YBi2SbO8 (Cmmm) was studied in r2SCAN meta-GGA, where its elastic modulus c11 equals 311 GPa, its elastic modulus c12 equals 7.3 GPa, its elastic modulus c13 equals 101 GPa, its elastic modulus c22 equals 303 GPa, its elastic modulus c23 equals 132 GPa and its elastic modulus c33 equals 319 GPa.
MnInF3 (P-1) was studied in r²SCAN+U+rVV10, where its bulk modulus B0 equals 37 GPa.
Y3O3S (R-3) was studied in GW (G0W0@r²SCAN), where its calculated energy band gap equals 1.83 eV.
VRh2Ir (Amm2) was studied in r2SCAN meta-GGA, where its interband ε2 at 0.5 eV equals 56, its interband ε2 at 0.75 eV equals 48, its interband ε2 at 1 eV equals 40, its interband ε2 at 1.25 eV equals 46, its interband ε2 at 1.5 eV equals 59 and its interband ε2 at 2 eV equals 63.
Within r2SCAN meta-GGA, Mn2PdPt5 (Pbam) is found to have a modulus of the Mn atomic spin moment with SO coupling of 4.05 μB, a modulus of the Pd atomic spin moment with SO coupling of 0.23 μB, a modulus of the Pt atomic spin moment with SO coupling of 0.18 μB and a net spin magnetisation including spin-orbit coupling of 9.13 μB per formula unit.
KCuThSeS2 (Cmcm) was studied in r²SCAN+rVV10, where its magnitude of CQ(Cu) equals 6.48 MHz, its Cu NQR frequency ν_NQR (highest line) equals 3.41 MHz, its Vzz at the Th nucleus equals -18.0 ×10²¹ V/m², its Th quadrupolar asymmetry parameter ηQ equals 0.77, its magnitude of CQ(Th) equals 1355 MHz and its Th NQR frequency ν_NQR (highest line) equals 372 MHz.
C16H30Cl4N4O2U (P-1) was studied in r²SCAN+rVV10, where its per-atom electron population of the occupied Cl(3p) states equals 5.5 and its normalized first moment of the occupied Cl 3p projected density of states about the VBM equals -1.03 eV.
Within HSE06 hybrid DFT, monoclinic ilvaite CaFe3Si2O8(OH) is found to have a magnitude of the largest Fe magnetic moment within atomic spheres of 3.98 μB and a magnitude of the largest O magnetic moment within atomic spheres of 0.10 μB.
Within HSE06 hybrid DFT, Ca2FePdO6 (C2/m) is found to have a calculated energy band gap of 0.13 eV.
Within r2SCAN meta-GGA, Mg6Rh5Zn (Immm) is found to have an average QTAIM atomic volume of Mg of 5.2 Å³, an average QTAIM atomic volume of Rh of 25.7 Å³ and an average QTAIM atomic volume of Zn of 19.4 Å³.
RuRh4 (I4/m) was studied in r2SCAN meta-GGA, where its Vzz at the Ru nucleus equals 0.26 ×10²¹ V/m², its Ru quadrupolar asymmetry parameter ηQ equals 0.00, its magnitude of CQ(Ru) equals 2.86 MHz, its Ru NQR frequency ν_NQR (highest line) equals 0.857 MHz, its Vzz at the Rh nucleus equals -0.28 ×10²¹ V/m² and its Rh quadrupolar asymmetry parameter ηQ equals 0.00.
Within r2SCAN meta-GGA, MgSn2 (I4_1/amd) is found to have a calculated energy band gap of 0.00 eV.
Within r²SCAN+U, DyCrO4 (I4_122) is found to have a bulk modulus B0 of 143 GPa.
La6CuTe5 (C2/m) was studied in r²SCAN+rVV10, where its elastic modulus c11 equals 93.5 GPa, its elastic modulus c12 equals 31.5 GPa, its elastic modulus c13 equals 47.9 GPa, its elastic modulus c22 equals 92.7 GPa, its elastic modulus c23 equals 45.5 GPa and its elastic modulus c33 equals 76.7 GPa.
CaMo6Te8 (R-3) was studied in r²SCAN+rVV10, where its bare plasma frequency ωpl equals 1.07 eV, its rms Fermi velocity ⟨v_F²⟩^(1/2) equals 1.52 ×10⁵ m/s, its ρλ equals 80.0 ×10⁻¹⁶ Ω m², its minimum unscreened plasma frequency equals 0.71 eV, its ħω_p (max) equals 1.21 eV and its product of resistivity and electron mean free path along the most favourable axis equals 67.4 ×10⁻¹⁶ Ω m².
ZnWF6 (R-3) was studied in r²SCAN+U, where its cell volume per atom equals 13.2 Å³/atom.